crystal, space group, system, functional, remark, result
interstitial H near the interface of amorphous HfO2 on monolayer MoS2, -, "5.9 Å into the amorphous HfO2 from interface 2, bonded to 1 O at charge +1, bonded to 2 Hf at charge -1", HSE06+D3(BJ), one site in one model, "spin-only total magnetic moment of the supercell, charge state -1 0.00 μ_B; nearest-neighbor distance of the H atom, to Hf, charge state -1 1.931 angstrom; intrinsic atomic orbital (IAO) partial charge of H in charge state -1 -0.27 e"
Mg1 O1, "Fm3̄m, no. 225", "O primary knock-on atom (PKA), PKA coordinated by 6 Mg, 184-atom supercell, 0 K, recoil direction [-0.38 0.53 1], 33° from the direction to a bonded neighbor, impact parameter 1.1 Å with the Mg atom 1.8 Å ahead", r²SCAN molecular dynamics, this method missed its lab check in oxides; from the kinematics of one head-on collision with a free atom, threshold H ion energy for any lasting displacement damage 153 eV; threshold He ion energy for any lasting displacement damage 53.4 eV; threshold B ion energy for any lasting displacement damage 35.5 eV; threshold F ion energy for any lasting displacement damage 34.5 eV; threshold Ar ion energy for any lasting displacement damage 41.9 eV; threshold As ion energy for any lasting displacement damage 59.0 eV
amorphous oxide with a metal composition of In:Ga:Zn = 3:1:2, -, "O atom (of a hydroxyl; neighbours Zn at 1.94 Å (which has 4 O), In at 2.13 Å (4 O); H at 1.023 Å; 1.02 Å from the defect) at interstitial H (charge -1; as a hydroxyl; nearest metals Zn at 2.5 Å, Ga at 2.6 Å, Zn at 2.6 Å, Zn at 2.6 Å and In at 2.7 Å)", HSE06 on r²SCAN geometries, "such values missed their lab check; a learned potential made the glass; it may ionize in a larger cell; metals trap two of the electrons, and in HSE06 such forms are almost never as stable as charge +1; includes a lasting rearrangement of the glass", C_Q(¹⁷O) 5.59 MHz; ηQ 0.22
"gallium zinc oxide (amorphous, 1 Ga per 2 Zn)", -, "Zn atom (bonded to 4 O; 2.72 Å from the defect) at interstitial H (charge +1; as a hydroxyl; nearest metals Zn at 2.5 Å, Zn at 2.5 Å, Zn at 2.7 Å, Zn at 2.9 Å and Zn at 3.2 Å)", HSE06 on r²SCAN geometries, such values missed their lab check; a learned potential made the glass; includes a lasting rearrangement of the glass, ⁶⁷Zn quadrupolar coupling constant C_Q 20.1 MHz
amorphous oxide with a metal composition of In:Ga:Zn = 1:2:1, -, "O atom (bonded to 2 Ga and 1 Zn; 2.83 Å from the defect) at an O vacancy (charge +2; the missing O was bonded to 3 Ga; nearest metals Ga at 2.0 Å, Ga at 2.1 Å, Ga at 2.2 Å, Zn at 2.7 Å and Zn at 3.1 Å)", r2SCAN, such values missed their lab check; a learned potential made the glass, C_Q(¹⁷O) 4.29 MHz; ηQ 0.17
wurtzite GaN, P63mc, "As on N's site next to As on N's site, charge 0", r2SCAN, -, net Bader charge of one gallium atom located 1.5 Å from the centre of the defect 1.18 e; net Bader charge of one gallium atom located 2.7 Å from the centre of the defect 1.42 e; average net Bader charge of 3 gallium atoms at a distance of 2.8 Å from the defect centre 1.43 e; net Bader charge of one nitrogen atom located 2.9 Å from the centre of the defect -1.61 e; average net Bader charge of 2 nitrogen atoms at a distance of 3.6 Å from the defect centre -1.61 e; average net Bader charge of 2 gallium atoms at a distance of 3.6 Å from the defect centre 1.63 e
reaction InF₃(C₂H₄)(g) + e⁻ → InF₃⁺(g) + C₂H₄(g) + 2e⁻, -, -, ωB97M-V//ωB97X-D3(BJ), not checked against measurements, thermochemical threshold at 0 K 13.71 eV
amorphous InGaZnO4, -, "In atom (neighbours O at 2.04, 2.17, 2.18, 2.25, 2.32 and 2.56 Å; nearest metal Zn at 3.12 Å; 5.46 Å from the defect) at an O vacancy (charge +1; the missing O was bonded to 1 Ga and 2 Zn; nearest metals Ga at 1.7 Å, Zn at 2.1 Å, Zn at 2.4 Å, Ga at 3.2 Å and Ga at 3.4 Å)", LAK on r²SCAN geometries, not checked against measurements; a learned potential made the glass; it may ionize in a larger cell; the isotropic part lacks core polarization; this form is never the stable one in HSE06, ¹¹⁵In isotropic hyperfine coupling constant 63.2 MHz; weakest principal hyperfine coupling to the indium-115 nucleus 61.7 MHz; principal value of A(¹¹⁵In) with the second-largest magnitude 61.8 MHz; ¹¹⁵In A-tensor principal value (largest by absolute value) 66.1 MHz